{"formula": "ordered Rb1.5K0.5CdH4", "sg": "P-3m1", "xc": "r²SCAN shifted to the HSE06 gap", "direct absorption edge (α = 1 μm⁻¹) [eV]": 5.09, "calculated absorption onset relative to the band gap [eV]": 0.32, "direct absorption edge (α = 10 μm⁻¹) [eV]": 5.26, "589 nm absorption coefficient due to k-conserving transitions [per μm]": 0.00, "η_max of an ideal 0.5 μm thick solar cell (direct transitions only) [%]": 0.0}
{"formula": "RbHgIF2", "sg": "P21/m", "xc": "r²SCAN+rVV10 shifted to the HSE06 gap", "direct absorption edge (α = 1 μm⁻¹) [eV]": 3.40, "calculated absorption onset relative to the band gap [eV]": 0.06, "direct absorption edge (α = 10 μm⁻¹) [eV]": 4.23, "589 nm absorption coefficient due to k-conserving transitions [per μm]": 0.00, "η_max of an ideal 0.5 μm thick solar cell (direct transitions only) [%]": 1.6}